Simulation summary

1. Ba₂MgZn₃Al₄ (space group P4̄m2): DFT-r2SCAN imaginary dielectric function ε_2 (interband only) at 3 eV 14, imaginary dielectric function ε_2 (interband only) at 5 eV 4.1
2. CaCoN (space group P4/mmm): DFT-r2SCAN V/N 15.0 A^3/atom
3. Ti₃PdPt₂ZnIn₂ (space group Amm2): DFT-r2SCAN net magnetization 0.00 μB per atom
4. RbTa(PO₄)₂ (space group P3̄): DFT-r2SCAN electron effective mass m* 2.60 mₑ
5. Ca3LaTe4 (space group Cmmm): r²SCAN+rVV10 CIELAB lightness 49, CIE 1976 a* coordinate -1, CIELAB b* -11, C* (CIELAB color) 11
6. C₁₅H₁₄N₂OS (space group P1̄): r²SCAN+rVV10 shifted to the HSE06 gap direct absorption onset at α = 1 μm⁻¹ 3.67 eV, calculated offset of the absorption onset above the band gap 0.06 eV, direct absorption onset at α = 10 μm⁻¹ 3.87 eV, absorption coefficient at 589 nm from direct transitions 0.00 per μm, ideal solar cell efficiency η (thickness L = 0.5 μm, direct absorption) 0.6 %
7. TiTaMo (space group C2/m): DFT-r2SCAN V/N 16.7 A^3/atom
8. BaCdP (space group C2/m): r²SCAN+rVV10 electron effective mass m_n* (density of states) 0.45 mₑ, effective density of states in the conduction band at 300 K 7.5e+18 cm^-3, ΔE to next CB 0.94 eV, effective mass of holes 1.5 mₑ, hole density-of-states effective mass 2.3 mₑ, N_V (300 K) 8.8e+19 cm^-3
9. Cs₂CdCrCl₆ (space group I4/mmm): r²SCAN+U+rVV10 shifted to the HSE06 gap calculated offset of the absorption onset above the band gap 0.36 eV, direct absorption onset at α = 10 μm⁻¹ 2.90 eV, absorption coefficient at 589 nm from direct transitions 0.00 per μm, ideal solar cell efficiency η (thickness L = 0.5 μm, direct absorption) 9.9 %
10. K₄CdP₂ (space group R3̄m): r²SCAN + spin-orbit coupling SOC-corrected r2SCAN band gap 1.21 eV
11. La₆SiSe₂S₃ (space group C2/m): r²SCAN+rVV10 stiffness coefficient c11 175 GPa, stiffness coefficient c12 26.0 GPa, stiffness coefficient c13 30.2 GPa, stiffness coefficient c22 131 GPa, stiffness coefficient c23 75.7 GPa, stiffness coefficient c33 123 GPa
12. La8AgAl2 (space group Immm): DFT-r2SCAN bandwidth of hyperbolic dispersion 0.00 eV, average interband contribution to Im(ε) in the 800–2500 nm range 53
13. TlBiIn2I6 (space group R3): r²SCAN+rVV10 5s orbital population per In atom (occupied states) 2.0, occupied In 5s band centre relative to the VBM -2.73 eV, 5p orbital population per In atom (occupied states) 0.9, 5p orbital population per I atom (occupied states) 5.2, occupied I 5p band centre relative to the VBM -2.03 eV
14. C₁₂H₈N₄Nd₂O₁₄ (space group C2/c): r²SCAN+rVV10 2p orbital population per N atom (occupied states) 3.6, occupied N 2p band centre relative to the VBM -4.68 eV, 1s orbital population per H atom (occupied states) 0.5, occupied H 1s band centre relative to the VBM -6.93 eV
15. Sc₆SbAs₂Se₃ (space group C2/m): DFT-r2SCAN modulus of rigidity (G) 53.6 GPa, elastic modulus (E) 132 GPa, Poisson ratio (ν) 0.23, calculated density 5.05 g/cc, inverse volume compressibility 82.3 GPa, universal anisotropy index (5G_V/G_R + K_V/K_R − 6) 0.45
16. Sc5CuAl4 (space group P4/mmm): DFT-r2SCAN copper electric field gradient (V_zz) 0.91 ×10²¹ V/m², asymmetry parameter of the electric field gradient at Cu 0.00, Cu quadrupolar coupling constant C_Q (absolute value) 4.85 MHz, highest nuclear quadrupole resonance frequency of copper 2.42 MHz
17. CsPm(SO₄)₂ (space group P3̄): r²SCAN shifted to the HSE06 gap n_∞ 1.55, high-frequency dielectric constant ε_∞ 2.40, n at 589 nm 1.56, static electronic birefringence 0.016, birefringence at 589 nm 0.017, V-number 67
18. Pd3InSn2 (space group Cmcm): DFT-r2SCAN imaginary dielectric function ε_2 (interband only) at 3 eV 9.0, imaginary dielectric function ε_2 (interband only) at 5 eV 5.9
19. TaNb₅Ru₆ (space group Immm): DFT-r2SCAN stiffness coefficient c44 90.4 GPa, stiffness coefficient c55 108 GPa, stiffness coefficient c66 80.5 GPa
20. La₄NiAg₃ (space group P4/mmm): DFT-r2SCAN formation energy per atom -0.23 eV/atom
21. Rb5Cl2F3 (space group C2/m): r²SCAN+rVV10 chlorine electric field gradient (V_zz) 0.35 ×10²¹ V/m², asymmetry parameter of the electric field gradient at Cl 0.51, Cl quadrupolar coupling constant C_Q (absolute value) 0.690 MHz, highest nuclear quadrupole resonance frequency of chlorine 0.359 MHz
22. Pt₅ZnP (space group P4/mmm): DFT-r2SCAN unscreened Drude plasma frequency ħω_p 4.37 eV, lowest plasmon energy 17.98 eV, opaque-surface solar absorptance α_sol 38 %, luminous transmittance of a 10 nm thick film 13 %, bandwidth of hyperbolic dispersion 0.00 eV, average interband contribution to Im(ε) in the 800–2500 nm range 34
23. Sc₃PtZn₃Si₂ (space group P6̄2m): DFT-r2SCAN imaginary dielectric function ε_2 (interband only) at 0.5 eV 33, imaginary dielectric function ε_2 (interband only) at 0.75 eV 37, imaginary dielectric function ε_2 (interband only) at 1 eV 32, imaginary dielectric function ε_2 (interband only) at 1.25 eV 24, imaginary dielectric function ε_2 (interband only) at 1.5 eV 16, imaginary dielectric function ε_2 (interband only) at 2 eV 20
24. BiTi₂Se₆ (space group C2/m): r²SCAN+rVV10 imaginary dielectric function ε_2 (interband only) at 3 eV 8.6, imaginary dielectric function ε_2 (interband only) at 5 eV 9.8
25. Rb₂SiCl₅F (space group I4mm): r²SCAN+rVV10 2p orbital population per F atom (occupied states) 5.6, occupied F 2p band centre relative to the VBM -4.17 eV
26. KAuThTe3 (space group Cmcm): r²SCAN+rVV10 average QTAIM charge of K 0.81 e, average QTAIM charge of Au -0.44 e, average QTAIM charge of Th 2.04 e, average QTAIM charge of Te -0.80 e
27. PdAu₂Zn₇ (space group P3m1): DFT-r2SCAN unscreened Drude plasma frequency ħω_p 7.30 eV, lowest principal unscreened plasma frequency 6.40 eV, lowest plasmon energy 10.42 eV, localised surface plasmon Q factor (−ε_1/ε_2) for 633 nm light 2.1, opaque-surface solar absorptance α_sol 18 %, luminous transmittance of a 10 nm thick film 33 %
28. MgInSn (space group I4mm): DFT-r2SCAN calculated VBM–CBM gap 0.00 eV
29. Sr₂NiCu₃ (space group Fmmm): DFT-r2SCAN imaginary dielectric function ε_2 (interband only) at 3 eV 9.1, imaginary dielectric function ε_2 (interband only) at 5 eV 3.0
30. Pd₄Sb (space group I4/m): DFT-r2SCAN imaginary dielectric function ε_2 (interband only) at 0.5 eV 78, imaginary dielectric function ε_2 (interband only) at 0.75 eV 36, imaginary dielectric function ε_2 (interband only) at 1 eV 24, imaginary dielectric function ε_2 (interband only) at 1.25 eV 21, imaginary dielectric function ε_2 (interband only) at 1.5 eV 18, imaginary dielectric function ε_2 (interband only) at 2 eV 15
31. Zr2FeZn (space group P4/mmm): DFT-r2SCAN zirconium electric field gradient (V_zz) 1.01 ×10²¹ V/m², asymmetry parameter of the electric field gradient at Zr 0.00, Zr quadrupolar coupling constant C_Q (absolute value) 4.28 MHz, highest nuclear quadrupole resonance frequency of zirconium 1.28 MHz, iron electric field gradient (V_zz) 0.29 ×10²¹ V/m², asymmetry parameter of the electric field gradient at Fe 0.00
32. Ni2Pt5Cu2 (space group C2/m): DFT-r2SCAN Cu quadrupolar coupling constant C_Q (absolute value) 5.78 MHz, highest nuclear quadrupole resonance frequency of copper 2.99 MHz